1. orthorhombic InGa3Al2N6 [C222, No. 21], neutral indium-on-gallium antisite (site 2 of 2), supercell of 24 atoms: HSE06 theoretical widest band gap in the vicinity of the Fermi level 2.884 eV, theoretical energy separation between the highest filled and lowest empty states 2.884 eV